First-principles data

Formula; Symmetry; System; Theory; MLIP ordering energy (MLIP-relaxed cells, no DFT relaxation) [meV per atom]
BaSmPt4; F-43m, #216; pair: Ba Sm; a learned potential, in random cells that it relaxed and DFT didn't; -39
Fe2Co3Al; P-3m1, #164; pair: Al Fe; a learned potential, in random cells that it relaxed and DFT didn't; 11
Hf2ZrTi2Os5Ir5Al5; C2, #5; pair: Ir Os; a learned potential, in random cells that it relaxed and DFT didn't; 6
Fe2TiAl; Fm-3m, #225; pair: Al Fe; a learned potential, in random cells that it relaxed and DFT didn't; 167